Simulation summary

formula & space group & system & functional & remark & result \\
\hline
orthorhombic YF3 & Pnma, No. 62 & Ge-for-Y substitution & DD-RSH-CAM & this method missed its lab check & highest stable defect charge state 1 e \\
bare CoSi2(111), ending in a Si-Co-Si trilayer & - & O atom (in OH; bonded to H, and to Si of the surface; accepting an H bond from O) of reacted H2O2 (split into OH (on Si) and OH (on Co and Si)), coverage 0.91 per nm² & PBEsol ΔSCF on r2SCAN+rVV10 geometries & its lab check passed, but had no case like this; other products may be lower & O 1s core-level binding energy relative to E_F (calibrated against one experimental peak) 531.67 eV \\
hydroxylated monoclinic HfO2(001), with 7.6 bridging OH per nm² & - & etch step *Hf + *OH + HF(g) → *Hf-F + H2O(g) (HF turning OH into H2O), 1.06 nm² cell & RPBE//r2SCAN+rVV10 & not checked against measurements & E_ads of the reactant prior to reaction (more negative = stronger binding) -0.25 eV; energy of reaction between the separated reactants and the separated products -0.39 eV; best-site net reaction energy including product desorption, relative to the separated reactants -0.57 eV; reaction energy to the adsorbed products, referenced to the separated reactants, excluding desorption -0.37 eV \\
electron-impact dissociative attachment of SiHF3 gas forming SiF3 and H⁻ & - & - & PBE0-D3(BJ)//ωB97X-D3(BJ) & not checked against measurements & thermochemical reaction threshold ΔE(0 K) 3.46 eV \\
scission of the Si-N bond of Si(OH)3-NH2 (a Si3N4 model cluster) by OH⁻ in aqueous solution & - & 1 further explicit water, etchant at 1 mol/L, associative path & PBE0-D3(BJ)/SMD//B3LYP-D4 & this method missed its lab check; with so few waters the separated reactants lie too high, so the etchant seems too reactive & reactant-complex free energy at 25 °C, referenced to the free reactants -21.9 kJ/mol; first transition-state free energy with respect to infinitely separated reactants (silicon–oxygen bond formation and hydrogen transfer, 25 °C) 30.8 kJ/mol; G(first intermediate, adduct) − G(separated reactants) at 25 °C -0.3 kJ/mol; TS2 free energy referenced to the free reactants (H-transfer step, T = 25 °C) 7.5 kJ/mol; G_rel of intermediate 2 (adduct, 25 °C, reference: reactants at infinite separation) -4.6 kJ/mol; Gibbs free energy of the third intermediate (adduct) relative to the separated reactants at 25 °C -7.2 kJ/mol \\
pristine Mo(110) against AlN(0001) whose top-layer Al atoms carry NH2 (75%) or NH3 (25%) & - & initial uptake of MoO2Cl2 after the inhibitor bis(dimethylamino)dimethylsilane (100 Pa; a full layer wherever it stays), at 10 Pa precursor & transition-state theory on r2SCAN+rVV10 (no better than guessing on published processes) & this method missed its lab check on sticking probabilities; first steps on ideal surfaces, not a film's selectivity; the limits are for a further step that takes 1 s or no time; this approach missed its lab check on selectivity; uptake on AlN is rough; uptake on Mo(110) is rough & lower limit of log_10[R_uptake(Mo(110))/R_uptake(AlN)] at 250 °C 2.1; lower limit of log_10[R_uptake(Mo(110))/R_uptake(AlN)] at 400 °C 2.9; lower limit of log_10[R_uptake(Mo(110))/R_uptake(AlN)] at 550 °C 3.4; upper limit of log10(R_Mo(110)/R_AlN) for uptake at 250 °C 5.4; upper limit of log10(R_Mo(110)/R_AlN) for uptake at 400 °C 5.5; upper limit of log10(R_Mo(110)/R_AlN) for uptake at 550 °C 5.5 \\
freestanding (100) film of orthorhombic TiO2 (brookite, space group Pbca) with a thickness of 10 cation layers & - & bare slab, Miller indices for a 9.2 × 5.4 × 5.1 Å cell & r2SCAN+rVV10 & not checked against measurements; rough & E(triplet) − E(singlet) 3.1 eV \\
amorphous InGaZnO4 & - & O atom (neighbours Ga at 1.81 Å (which has 4 O), Ga at 1.85 Å (4 O), Zn at 2.08 Å (4 O)), defect-free, quenched sample 5, 1 eV broadening, energy scale calibrated to ZnO's measured peak & r2SCAN with half a core hole & not checked against measurements; a learned potential made the glass & maximum cross section σ_max of the sole O K-edge absorption peak 1.23 Mb \\
AlN (wurtzite), Lu content 8.33% of cation sites & - & (0001) monodomain film, in-plane biaxial strain +3%, a single quasi-random Al44Lu4N48 configuration & DFT-LDA & the same calculation in r2SCAN+rVV10 missed its lab check & effective piezoelectric coefficient d33,f of a clamped film along the film normal 11.17 pm/V \\
hydrogenated amorphous silicon carbonitride (a-SiCN:H, 39 at.% H, Si36N22C28H54 cell) & - & reaction Si-N + HF → Si-F + H-N of one molecule with one Si-N bond, at one 1.72 Å bond picked as typical, with the attacked Si bonded to 3 N and 1 C, and the leaving N to 1 H and 2 Si at angles of 118° and 128° to the bond, with the molecule beside it, before it reacts & r2SCAN+rVV10 & the glass is a bond-switching model & net charge on the attacked Si by Bader partitioning 3.05 e; Bader charge on the leaving N atom -1.97 e; Bader charge of the fluorine from the molecule -0.79 e; Bader charge q(H) of the transferred atom 0.72 e \\
Y-doped monoclinic HfO2 (P21/c) with Y on 6.25% of cation sites and charge-compensating vacancies on 1.56% of O sites & - & fully relaxed, single Hf30Y2O63 SQS & HSE06 hybrid DFT & not checked against measurements & average high-frequency dielectric constant ε_∞ 4.21 \\
gaseous SiMeEt & - & name: ethyl(methyl)silicon & ωB97M-V//ωB97X-D3(BJ) & not checked against measurements & vertical ionization energy 8.07 eV; adiabatic ionization energy (AIE) 7.64 eV; vertical first electron affinity 0.24 eV; vertical detachment energy (VDE) of the anion 0.43 eV \\
dangling bond on a silicon atom with two Si and one O nearest neighbors, in the vicinity of the interface of the Si(001)/SiO2/HfO2 stack & - & 0.6 Å into the Si from interface 1, the upper (001) face of Si against SiO2, total charge 0, reaction: Si• + NH3 → Si-NH2 + H & LC-ωPBE & one path at one site in one model; the bonds that change differ from those named; the released atom ends up bonded, not free; may include a change elsewhere in the stack; the products have a lower arrangement; not checked against measurements & energy change from the isolated neutral dangling bond and gaseous NH3 to the final state -0.33 eV \\
amorphous oxide with a metal composition of In:Ga:Zn = 1:3:6 & - & O atom (neighbours Ga at 1.81 Å (which has 4 O), Zn at 1.88 Å (4 O), Zn at 1.91 Å (4 O); 2.96 Å from the defect) at an O vacancy (charge +2; the missing O was bonded to 1 Ga and 3 Zn; nearest metals Zn at 2.0 Å, Zn at 2.5 Å, Zn at 2.7 Å, Ga at 2.8 Å and Ga at 3.1 Å), broadened by 1 eV, energy scale aligned to the experimental peak of ZnO & LAK with a full core hole on r2SCAN geometries & not checked against measurements; a learned potential made the glass; includes a lasting rearrangement of the glass & maximum cross-section σ_max of the 1st of 3 O K-edge absorption peaks 0.90 Mb; maximum cross-section σ_max of O K-edge absorption peak 2 of 3 0.76 Mb; O K-edge NEXAFS cross section at the 3rd of 3 maxima 0.51 Mb \\
L12 Pt3Ag & Pm-3m, No. 221 & - & r2SCAN + SOC & not checked against measurements & ρ₀λ figure of merit in the constant-mean-free-path approximation 7.57 ×10⁻¹⁶ Ω m² \\
gaseous Si2H5(NiPr2) & - & name: (diisopropylamino)disilane & binary-encounter-Bethe (BEB) theory on Hartree-Fock orbitals with an ωB97M-V threshold & not checked against measurements & ⟨σ_ion v⟩ for Maxwellian electrons at kT_e = 2 eV 7.1e-16 m³/s; ⟨σ_ion v⟩ for Maxwellian electrons at kT_e = 3 eV 5.1e-15 m³/s; ⟨σ_ion v⟩ for Maxwellian electrons at kT_e = 5 eV 3.3e-14 m³/s; ⟨σ_ion v⟩ for Maxwellian electrons at kT_e = 10 eV 1.8e-13 m³/s \\
AlN (wurtzite), Zn content 8.33% and Ti content 8.33% of cation sites & - & stress-free, single Al40Zn4Ti4N48 special quasirandom structure, collective polarization reversal through the hexagonal-BN-like intermediate & DFT-LDA & not checked against measurements & ferroelectric switching barrier 144.3 meV per formula unit; E_reversed − E_initial (dopants fixed in place) 3.1 meV per formula unit; ferroelectric polarization P_s along c, half of the total reversal 2P_s 131.4 μC/cm² \\
diamond cubic Si & - & Cr in an interstitial position, defect charge +1, spin magnetic moment 5 μ_B & DFT (PBEsol) & - & separation between the chromium atom and each of its 4 nearest silicon atoms 2.46 Å; Cr–Si bond-stretching force constant (4 nearest Si neighbours) 4.7 eV/Å²; Cr–Si distance (5th to 10th nearest Si atoms) 2.72 Å; bond-stretching force constant k between Cr and its 5th through 10th closest Si atoms 1.3 eV/Å² \\
reaction Ni(CH2CCH2)(Cp)* → Ni(Cp)* + CH2CCH2* on Si-terminated NiSi2(111) & - & - & rev-vdW-DF2 & this method missed its lab check; the barrier may be far too high, as the path may not begin at the reactant's lowest pose & forward activation barrier from the adsorbed reactant 0.58 eV \\
isolated Co adatom on Co(0001) with 0.25 ML of Ta substituted into the surface layer & - & - & RPBE & not checked against measurements; the added element's arrangement is assumed & minimum activation energy for surface diffusion by hopping 0.704 eV; E_a (exchange mechanism, adatom with surface atom) 1.145 eV \\
NH2 over fluorinated rutile SnO2(110) bearing F at 4.7 nm⁻² in terminal and 4.7 nm⁻² in bridging sites & - & coverage 0.78 × 10¹⁴ cm⁻², molecular state & RPBE-D3//r2SCAN+rVV10 & not checked against measurements; depends on the slab's thickness & ΔE_ads (negative means binding) -0.57 eV \\
amorphous gallium zinc oxide with an atomic Ga:Zn ratio of 1:5 & - & O atom (bonded to 4 Zn at 1.96 to 2.10 Å), quenched sample no. 2, free of defects & r2SCAN meta-GGA & such values missed their lab check; a learned potential made the glass & nuclear quadrupole coupling constant C_Q of ¹⁷O 5.17 MHz; asymmetry η_Q of the quadrupole coupling tensor 0.37 \\
RP-structured Ca4Zr3O10 & - & P21/c, cell relaxed at zero pressure & r2SCAN+rVV10 & not checked against measurements; the Ruddlesden-Popper cell can't hold tilts that may lower it & O-projected weight of the valence band edge 0.94; Zr weight at the conduction band minimum (CBM) 0.84; Ca weight at the conduction band minimum (CBM) 0.08; O weight at the conduction band minimum (CBM) 0.08 \\
Al2O3 with an amorphous structure & - & reaction Al-O + HBr → Al-Br + H-O of one molecule with one Al-O bond, for cleavage of one 1.77 Å bond selected for a low transition-state energy, where the attacked Al has 4 O neighbors and the departing O has 3 Al neighbors, with angles of 91° and 138° to the bond at that O & rev-vdW-DF2 on r2SCAN+rVV10 geometries & the same calculation in r2SCAN+rVV10 missed its lab check on reaction energies; a learned potential made the glass; other bonds change too; the search is unsure in glasses with a metal; the molecule falls apart with no barrier; the attacked bond doesn't fully break & energy of reaction from the separated gas molecule and glass, negative when energetically favored 0.37 eV \\